A two-dimensional structure of arsenic trisulfide was studied in HSE06@PBE, where its electron affinity χ equals 3.5 eV. SnGe₂SiO₈ (space group Pm, #6) (uniaxially strained by -1.5% along [010]) was studied in MACE-MPA-0 (machine-learned potential), where its strain energy per atom equals 2.445 meV per atom and its σ_uniaxial (tensile > 0) equals -5.275 GPa.